We ran r2SCAN on the (0001) surface of Pt3In2Se2 (space group R-3m, No. 166) and found that its work function is 4.50 eV.